Computed values

Si$_5$C in P2/m, -2.25% biaxial strain parallel to (001) | Tersoff (force field) | strain energy: 14.79 meV atom⁻¹ | average in-plane normal stress (+ tensile, − compressive): -6.689 GPa
YNaSn$_2$S$_4$ in P2/m | PBEsol (remark: doubtful) | CBM effective mass: 0.35 m0
VWZn in P3m1, -2% biaxial strain parallel to (11-20) | BEEF-vdW | volume: 14 Å^3/atom
YCuZnIn$_2$ in I4mm | PET-OMat-S (machine-learned potential) | bulk modulus: 71 GPa
Th$_4$N$_2$Bi$_2$SO in C222, +1.5% biaxial strain parallel to (100) | SevenNet-l3i5 (machine-learned potential) | volume: 24 Å^3/atom
Ag2MgGeS2Se2 in Fmm2 | SevenNet-0 (machine-learned potential) | E$_f$: -0.5 eV/atom
Cs5AuO2Se in P4/mmm | MVS | median optical transition energy E$_{med}$: 7.043 eV
CdZn$_4$S$_2$Se$_3$ in R3m | optPBE-vdW (remark: doubtful: it includes the strain energy of another functional's geometry) | E$_f$: -0.8 eV/atom
Al$_3$B$_2$As$_4$Sb in Cm | PBEsol | directionally averaged hole effective mass (harmonic mean): 0.219 m0
BaYLiTe$_3$ in P2$_1$/m, in the BaYLiSe$_3$ lattice | evGW0@r²SCAN | calculated band gap: 1.1 eV
Cr5Fe in Cmmm | PET-OMat-S (machine-learned potential) | lowest Γ-point phonon frequency excluding acoustic modes (imaginary reported as negative): 166.4 cm⁻¹
Y3ScO6 in R3, +1.6% uniaxial strain along [0001], other dimensions held | revM11 | calculated minimum direct band gap: 11.71 eV
BaMn2Si2 in I4/mmm | r2SCAN (remark: doubtful: it relaxed to a cell whose proportions differ from the given one's by over 8%) | E$_f$: -0.4 eV/atom
FeCoPtNi in Pmmm, -0.5% biaxial strain parallel to (001) | PBEsol | length of lattice vector a: 3.565 Å | b-axis length: 3.590 Å | c: 3.703 Å | calculated density: 12.91 g/cc | mean nearest-neighbour distance: 2.530 Å | smallest first-neighbour distance of iron: 2.530 Å
Zr5Ni2Au in P-4m2 | SevenNet-0 (machine-learned potential) | bulk modulus: 111 GPa
La$_2$Ag$_3$Au in Pmm2 | BEEF-vdW | average DOS within approximately ±0.2 eV of the Fermi level: 0.940 states/eV per atom
CdScPdNi in P4/nmm | PBEsol | average DOS within approximately ±0.4 eV of the Fermi level: 0.457 states/eV per atom | E − E(F-43m ordering): 16.38 meV atom⁻¹
Al5PSb4 in R3m, +1.5% biaxial strain in the (0001) plane | PBEsol | strain energy: 4.444 meV atom⁻¹ | average in-plane normal stress (+ tensile, − compressive): 1.725 GPa
AlBPSb in Pm | r2SCAN | calculated band gap: 0.0 eV
Zr$_6$CN$_5$ in C2/m, +2% [010] uniaxial strain | vdW-DF2 | average DOS within approximately ±0.4 eV of the Fermi level: 0.322 states/eV per atom | strain energy: 5.126 meV atom⁻¹ | σ$_{uniaxial}$ (tensile > 0): 6.110 GPa
La2CI2 in P-3m1, on the lattice of Y2CI2 | LDA | average DOS within approximately ±0.2 eV of the Fermi level: 0.408 states/eV per atom
Re$_2$GaC in C2/m | PET-OMAD-S (machine-learned potential) | bulk modulus: 251 GPa
TiTa6Nb2 in P-3m1 | PBEsol | average DOS within approximately ±0.2 eV of the Fermi level: 1.391 states/eV per atom
MoWO$_6$ in P4mm | vdW-DF | E$_f$: -2.2 eV/atom